First-principles data

adsorbate-free Si(001)-(2x1), band of the rock of BH2 bonded to two Ge (one mode per cell) at the reacting site after the step BH3(g) → BH2* + H* (at the two atoms of one dimer (bare Ge and bare Ge)), cell area 2.4 nm²
functional: r2SCAN+rVV10
remark: not checked against measurements; the product may have lower forms
infrared intensity (per cell, field normal to the surface): 0.0 km/mol